Computed values

HSE06 ΔSCF on r2SCAN+rVV10 geometries gives a C atom (bonded to 3 H and Ga; one of 3 alike) of intact adsorbed GaMe3 on α-quartz SiO2(0001) with 9.7 geminal silanols per nm² (coverage 0.70 per nm²) (remark: its lab check passed, but had no case like this) a C 1s binding energy (referenced to the vacuum level of the adsorbate-free surface, calibrated to one measured line) of 288.73 eV.